Simulation summary

Formula; Space group; Case; Functional; Remark; Result
Sc2TaNbO8; P-1; 2 + 2 superlattice; LDA; doubtful; ⟨dNN⟩ 1.922 angstrom
FeSeS; #31; -; PBEsol; -; "⟨dNN⟩ 2.244 angstrom; length of lattice vector a 3.444 angstrom; unit-cell parameter c 5.512 angstrom; mean bond length at the Se site for 4-fold coordination 2.340 angstrom"
NbCr2RuCN; Pm; 2 + 2 superlattice; PBE; doubtful: the cells may differ in a second way, such as a distortion that only some of them made, so their differences needn't come from the stated change; "⟨dNN⟩ 1.969 angstrom; β (conventional cell) 90.79 deg; mean N NN distance 1.883 angstrom; mean C NN distance 1.933 angstrom"
Ti2TaNbRu4; #123; 2/2 superlattice; PBEsol; doubtful: differences from other cells or methods may come from unequal k-meshes, smearings or other settings; "⟨dNN⟩ 2.651 angstrom; length of lattice vector a 3.051 angstrom; unit-cell parameter c 25.41 angstrom; mean bond length at the Ta site for 14-fold coordination 2.874 angstrom; mean bond length at the Nb site for 14-fold coordination 2.894 angstrom"
BaSrZr2O6; #123; -; PBEsol; doubtful; "⟨dNN⟩ 2.239 angstrom; unit-cell parameter c 8.302 angstrom"
MgCuCo2N; #123; 2/2 superlattice; PBE; doubtful: the cell may not be fully relaxed; "⟨dNN⟩ 2.062 angstrom; mean bond length at the Cu site for 2-fold coordination 2.052 angstrom; mean bond length at the Mg site for 2-fold coordination 2.053 angstrom"
GeSiO4; #4; -; PBEsol; doubtful; ⟨dNN⟩ 1.678 angstrom